We ran DFT (r2SCAN) on KHBr2 (space group P63/mmc) and found that its average ε_∞ is 2.288, its static refractive index n(0) averaged over directions is 1.512 and its birefringence (n_e − n_o) is 0.251.

When BaPO3 (space group R3m) is calculated with DFT (PBEsol) (remark: doubtful), the average ε_∞ is 3.211 and the static refractive index n(0) averaged over directions is 1.792.

When AlPOTeSe2 (space group P1) is calculated with DFT-LDA, the average ε_∞ is 6.305 and the static refractive index n(0) averaged over directions is 2.511.

We ran DFT (r2SCAN) on barium nickelate (space group P63mc) (remark: doubtful) and found that its average ε_∞ is 5.557 and its static refractive index n(0) averaged over directions is 2.357.